First-principles data

With rev-vdW-DF2, we obtain for iPrNH2 adsorbed on bare Cu(111) (coverage 1.14 × 10¹⁴ cm⁻², molecular state) a closest bonding distance of adsorbate N to surface Cu of 2.11 angstrom.